Computed values

At the DFT (r2SCAN) level, Zr3Ni2 (P4/mbm) shows an ε2 at 3 eV excluding the intraband (Drude) term of 14 and an ε2 at 5 eV excluding the intraband (Drude) term of 8.0.
According to DFT (r2SCAN), MgZr3As4 (Cmmm) has an ε2 at 0.5 eV excluding the intraband (Drude) term of 16, an ε2 at 0.75 eV excluding the intraband (Drude) term of 12, an ε2 at 1 eV excluding the intraband (Drude) term of 9.8, an ε2 at 1.25 eV excluding the intraband (Drude) term of 9.4, an ε2 at 1.5 eV excluding the intraband (Drude) term of 12 and an ε2 at 2 eV excluding the intraband (Drude) term of 15.
At the DFT (r2SCAN) level, Sr2MgCu3Ge4 (P-4m2) shows an ε2 at 0.5 eV excluding the intraband (Drude) term of 76, an ε2 at 0.75 eV excluding the intraband (Drude) term of 36, an ε2 at 1 eV excluding the intraband (Drude) term of 23, an ε2 at 1.25 eV excluding the intraband (Drude) term of 20, an ε2 at 1.5 eV excluding the intraband (Drude) term of 14 and an ε2 at 2 eV excluding the intraband (Drude) term of 6.4.
According to DFT (r2SCAN), RaRh4O8 (R-3m) has an ε2 at 0.5 eV excluding the intraband (Drude) term of 3.5, an ε2 at 0.75 eV excluding the intraband (Drude) term of 2.5, an ε2 at 1 eV excluding the intraband (Drude) term of 2.3, an ε2 at 1.25 eV excluding the intraband (Drude) term of 1.9, an ε2 at 1.5 eV excluding the intraband (Drude) term of 1.4 and an ε2 at 2 eV excluding the intraband (Drude) term of 0.37.
At the DFT (r2SCAN) level, ScHfTa2C4 (P2/m) shows an ε2 at 3 eV excluding the intraband (Drude) term of 12 and an ε2 at 5 eV excluding the intraband (Drude) term of 13.
According to r2SCAN+rVV10, BaAu2SnSb (I-4m2) has an ε2 at 3 eV excluding the intraband (Drude) term of 11 and an ε2 at 5 eV excluding the intraband (Drude) term of 5.9.
According to DFT (r2SCAN), LaScTaIr2 (I-4m2) has an ε2 at 3 eV excluding the intraband (Drude) term of 14 and an ε2 at 5 eV excluding the intraband (Drude) term of 13.
According to DFT (r2SCAN), VCo2Ga3 (P4/mmm) has an ε2 at 3 eV excluding the intraband (Drude) term of 13 and an ε2 at 5 eV excluding the intraband (Drude) term of 9.5.
According to DFT (r2SCAN), SrCa2Ga2Al2 (R-3m) has an ε2 at 3 eV excluding the intraband (Drude) term of 11 and an ε2 at 5 eV excluding the intraband (Drude) term of 5.2.
According to DFT (r2SCAN), Ba8PdPt2In (P2/m) has an ε2 at 3 eV excluding the intraband (Drude) term of 3.6 and an ε2 at 5 eV excluding the intraband (Drude) term of 2.8.
According to DFT (r2SCAN), Sr3In4Ge4 (Immm) has an ε2 at 0.5 eV excluding the intraband (Drude) term of 44, an ε2 at 0.75 eV excluding the intraband (Drude) term of 43, an ε2 at 1 eV excluding the intraband (Drude) term of 39, an ε2 at 1.25 eV excluding the intraband (Drude) term of 38, an ε2 at 1.5 eV excluding the intraband (Drude) term of 34 and an ε2 at 2 eV excluding the intraband (Drude) term of 24.
At the DFT (r2SCAN) level, LaIrIn (Pnma) shows an ε2 at 3 eV excluding the intraband (Drude) term of 16 and an ε2 at 5 eV excluding the intraband (Drude) term of 8.5.